Formula & Theory & Grafting energy [eV per site] & Surface ionization potential [eV] & Vacuum level relative to the conduction band minimum [eV] \\
\hline
strained Si(111) (+1.2%) functionalized with ⅔ monolayer of F and ⅓ monolayer of Cl & VASP (PBE) & -0.768 & 6.21 & 5.71 \\